the aqueous cleavage of the Si-H bond of Si(OH)-H on an edge of a ten-atom cage cut from silicon and capped with H, as on a (100) face (a cluster model of silicon) by water (helped by NH3) (3 further explicit waters, etchant at 1 mol/L, associative path) was studied in r²SCAN-D4/SMD//B3LYP-D4 (remark: this method missed its lab check), where its Gibbs energy of the reactant complex relative to the separated reactants (25 °C) equals 4.4 kJ/mol, its Gibbs energy of the first transition state relative to the separated reactants (Si-O forms and H transfer, 25 °C) equals 37.8 kJ/mol, its Gibbs energy of the first intermediate relative to the separated reactants (adduct, 25 °C) equals 32.0 kJ/mol, its Gibbs energy of the second intermediate relative to the separated reactants (with the bond broken and a new group on the center, 25 °C) equals 36.6 kJ/mol, its Gibbs energy of the third transition state relative to the separated reactants (H transfer, 25 °C) equals 32.4 kJ/mol and its Gibbs energy of the product complex relative to the separated reactants (25 °C) equals -72.7 kJ/mol. An O atom (bonded to 3 In at 2.14 to 2.28 Å) in amorphous ternary oxide containing indium and gallium in a mole ratio of 3 to 1 (quenched, defect-free, sample ID 6) was studied in HSE06 on r²SCAN geometries (remark: such values missed their lab check; a learned potential made the glass; the sign means little, as η is near 1), where its quadrupole coupling C_Q of ¹⁷O equals 3.42 MHz. Within r²SCAN, the 31 non-hydroxyl O atoms (those within 4 Å of the defect) at an O vacancy with two H 4.2 and 7.2 Å away (charge +2; as one H on metal and a hydroxyl; the missing O was bonded to 3 Ga; the metals nearest to the vacant site are Ga at 1.9 Å, Ga at 2.2 Å, Ga at 2.3 Å, Ga at 3.0 Å and Ga at 3.0 Å) in amorphous ternary oxide containing indium and gallium in a mole ratio of 1 to 5 (remark: not checked against measurements; a learned potential made the glass; without the cell's charged background, about 0.2 eV higher per unit of positive charge) is found to have a mean initial-state O 1s binding-energy shift (relative to the same atoms without the defect) of 0.06 eV. interstitial O near the interface of amorphous Al2O3 on bixbyite In2O3(001) (7.5 Å into the bixbyite In2O3 from interface 1, bonded to 1 In + 2 O at charge +2, bonded to 4 In at charge -2) was studied in HSE06 (remark: one site in one model; a metastable level; the defect moves or rebonds away from this site; its depth differs with its charge; this method missed its lab check; includes rebonding), where its vertical level above valence band of bixbyite In2O3 (charge -1 to -2) equals 3.39 eV, its relaxation energy after the vertical transition (charge -1 to -2) equals 1.43 eV, its vertical level above valence band of bixbyite In2O3 (charge -2 to -1) equals 0.94 eV, its relaxation energy after the vertical transition (charge -2 to -1) equals 1.03 eV and its mass-weighted displacement ΔQ between the charge states (-1/-2) equals 4.1 amu^½ Å. tellurium-doped GaSb (F-43m) with a dopant concentration of 2.7×10²⁰ atoms/cm³ (1.56% of the antimony replaced) (non-SOC calculation, ordered array of charge-neutral dopants, undoped r2SCAN+rVV10 cell parameters) was studied in TASK on r²SCAN geometries (remark: the same calculation in HSE06 missed its lab check), where its rise of the absorption edge (undoped host with as many electrons in rigid bands) equals 0.464 eV, its optical effective mass (undoped host with as many electrons in rigid bands) equals 0.160 m_e and its unscreened plasma energy (undoped host with as many electrons in rigid bands) equals 1.54 eV. Within r²SCAN, Rh on Ge's site in rutile GeO2 (P42/mnm) (charge -1, atom: Ge with 6 O at 1.84 to 1.92 Å, 2.9 Å from the defect) is found to have a Bader charge of Ge (ground state) of 2.59 e and a change in the Bader charge of Ge (from the perfect crystal) of 0.01 e. interstitial H near the interface of pseudomorphic Si on Si0.75Ge0.25(001) (bonded to 2 Si (charge +1) or 1 Si (charge -1), 4.1 Å into Si from interface 1) was studied in r²SCAN (remark: one site in one model; a metastable level in HSE06; the same calculation in HSE06 missed its lab check), where its transition level above valence band of Si0.75Ge0.25 (+1/0) equals 0.39 eV and its transition level above valence band of Si0.75Ge0.25 (0/-1) equals 0.34 eV. Within PBEsol ΔSCF on r²SCAN+rVV10 geometries, a C atom (in C4H10Al; bonded to 2 H, C and Al; one of 2 alike) of reacted AlEt3 (split into C4H10AlCl (with Cl from the slab, with no bond to the surface) and C2H5 (on Si)) on Si0.5Ge0.5(100)-(2×1), with one Cl on each dimer atom (coverage 0.82 per nm²) (remark: not checked against measurements; one random arrangement of the alloy; other products may be lower) is found to have a core-level C 1s binding-energy shift (relative to C bonded to 2 H, C and Al in gaseous AlEt3) of -1.00 eV. Within r²SCAN + harmonic transition-state theory, an N vacancy near the interface of pseudomorphic Al0.25Ga0.75N on GaN(0001) (6.0 Å into the Al0.25Ga0.75N from interface 1, the Ga face, (0001), of GaN against Al0.25Ga0.75N, total charge +2, reaction: H in the N vacancy → the vacancy + H on a nearby anion) (remark: one path at one site in one model; only H's modes are counted; no tunnelling; not checked against measurements) is found to have a kinetic isotope effect on the forward rate, hydrogen over deuterium (at 125 °C) of 1.2, a kinetic isotope effect on the forward rate, hydrogen over deuterium (at 400 °C) of 1.3, a kinetic isotope effect on the reverse rate, hydrogen over deuterium (at 125 °C) of 4.1 and a kinetic isotope effect on the reverse rate, hydrogen over deuterium (at 400 °C) of 2.4. An In atom (bonded to 5 O; 3.39 Å from the defect) at interstitial H (charge -1; as H on metal; nearest metals In at 1.9 Å, In at 2.0 Å, Ga at 3.0 Å, Ga at 3.2 Å and In at 3.4 Å) in amorphous In-Ga-Zn oxide (In:Ga:Zn = 2:3:1) was studied in r²SCAN (remark: not checked against measurements; a learned potential made the glass; the structure isn't a minimum in HSE06; usually not the lowest form at this charge; without the cell's charged background, about 0.2 eV higher per unit of positive charge; with the core hole its sign may differ), where its initial-state In 1s binding-energy shift (relative to its element's mean in the defect-free film) equals 0.17 eV and its initial-state In 1s binding-energy shift (relative to the same atom without the defect) equals 0.05 eV. Within optB88-vdW//rev-vdW-DF2, OH on Mo(110) with 3.6 preadsorbed PF3 per nm² (supercell area of 1.12 nm²) (remark: the same calculation in rev-vdW-DF2 missed its lab check on clean surfaces) is found to have a formation energy (against H2O(g) and H2(g)) of -1.64 eV and a change in adsorption energy from the clean surface (positive if weaker) of -0.17 eV. Within PBE0-D3(BJ)/SMD//B3LYP-D4, the aqueous oxidation of the Si-H bond of Si(SiH3)3-H (a cluster model of silicon) by HO2⁻ (2 further explicit waters, etchant at 1 mol/L, multistep oxidation) (remark: this method missed its lab check; the change with temperature is unreliable) is found to have a log10 of the Eyring rate per bond in s⁻¹ (80 °C, 1 mol/L of etchant) of -0.6.